Crystal, Space group, Case, Functional, Remark, Result
ClCuO₂Sr₂, "R3̄m, no. 166", "fluorine substitutional on oxygen, substitution level 1/8", GGA-PBEsol, -, theoretical energy gap between occupied and unoccupied states 0.323 eV
Li₅PS, "P4/mmm, no. 123", "germanium substitutional on phosphorus, substitution level 1/8", DD-r²SCANH, -, theoretical energy gap between occupied and unoccupied states 0.000 eV
CsH₂KPd, "I4mm, no. 107", "neutral hydrogen monovacancy (5-fold site), supercell of 25 atoms", vdW-DF-C09, -, theoretical energy gap between occupied and unoccupied states 0.192 eV
BGa₄InP₆, "P1, no. 1", "neutral phosphorus monovacancy (site 6 of 6), supercell of 24 atoms", DFT-LDA, -, theoretical energy gap between occupied and unoccupied states 0.000 eV
La₂O₆VZn, "R3̄, no. 148", "neutral vanadium-on-lanthanum antisite defect, supercell of 30 atoms", HSE06 hybrid DFT, -, theoretical energy gap between occupied and unoccupied states 2.356 eV; total spin magnetic moment of the cell 5 μ_B; maximum atom-resolved spin moment 1.724 μ_B
Au₄Ba₉Bi₂La, "C2/m, no. 12", large pair separation, r2SCAN meta-GGA, -, theoretical energy gap between occupied and unoccupied states 0.000 eV
stannite-type Cu₂HgSe₄Sn, -, "chlorine substitutional on selenium, substitution level 1/16", GGA-PBEsol, "doubtful: the moment doesn't fit the electron count, so bands are partly filled on this k-mesh", theoretical energy gap between occupied and unoccupied states 0.000 eV
CdHg3Te4, P-4m2, "In substituting for Hg (site 2 of 2), 1 in 12", r2SCAN meta-GGA, -, theoretical energy gap between occupied and unoccupied states 0.000 eV